## orthorhombic vanadium tungsten cobalt germanide (VWCo2Ge2) in No. 31
BLYP results
remark: doubtful: it includes the strain energy of another functional's geometry
mixing enthalpy with respect to Pnma VCoGe and Pnma WCoGe: -2.469 meV/atom